First-principles data

compound  space group  method  effective mass of electrons in the (001) plane [m₀]
Rb$_2$MnV$_2$O$_7$  P4$_2$/mnm  r2SCAN+U  14